Crystal; Symmetry; Case; Theory; Result
Mg2Sc2Ni; I4/mmm; -; MACE-MPA-0 (machine-learned potential); lowest optical phonon at the zone centre (negative if imaginary) 96.58 cm⁻¹
Pb4GeSn3; Cmm2; -; LDA; lowest optical phonon at the zone centre (negative if imaginary) 20.66 cm⁻¹
magnesium boronitride; P4/mmm; -1.5% (001) biaxial strain; HSE06; lowest optical phonon at the zone centre (negative if imaginary) 151.3 cm⁻¹
NiCuP2 (nickel copper phosphide); P-3m1; -; LDA; lowest optical phonon at the zone centre (negative if imaginary) 92.86 cm⁻¹
ZnSbP; I212121; on the lattice of ZnAsP; PBEsol; lowest optical phonon at the zone centre (negative if imaginary) 56.44 cm⁻¹
Ga2TeS; P63mc; under 4 GPa pressure; rVV10; lowest optical phonon at the zone centre (negative if imaginary) 26.82 cm⁻¹
Ga5PAs4; I-4m2; -1.6% (001) biaxial strain; PBEsol; lowest optical phonon at the zone centre (negative if imaginary) 59.56 cm⁻¹
CsLiTe (cesium lithium telluride); P4/nmm; -; MACE-MPA-0 (machine-learned potential); lowest optical phonon at the zone centre (negative if imaginary) 46.99 cm⁻¹
GaAl4As4Bi; I-4m2; -; PBEsol; "lowest optical phonon at the zone centre (negative if imaginary) 40.11 cm⁻¹; mean lattice thermal conductivity at 300 K 14.96 W/(m K); lattice thermal conductivity across the c axis at 300 K 18.83 W/(m K); mean lattice thermal conductivity at 300 K with a single isotope of each element 15.03 W/(m K)"
Ga2S2Te; Cc; -1.5% uniaxial strain along [100]; r2SCAN; lowest optical phonon at the zone centre (negative if imaginary) 55.88 cm⁻¹
Ti4RuPd; P4/mmm; -2% biaxial strain in the (001) plane; HSE06; lowest optical phonon at the zone centre (negative if imaginary) 105.1 cm⁻¹
Ga4Se3S; P63mc; -1.2% (0001) biaxial strain; SevenNet-0+D3(BJ) (machine-learned potential); lowest optical phonon at the zone centre (negative if imaginary) 10.59 cm⁻¹